At the r²SCAN+rVV10 level, a single Co adatom on Ag(111) under 3% of biaxial compression shows a nearest Ag neighbor distance at the minimum-energy binding site of 2.56 Å, a height h at the preferred adsorption site, above the top atom of the clean surface of 1.94 Å, a Bader charge at the preferred adsorption site of 0.22 e, an absolute value of the Hirshfeld-projected spin moment on the adatom, most stable site of 2.15 μ_B and a hcp versus fcc hollow energy difference, hcp minus fcc of 0.001 eV.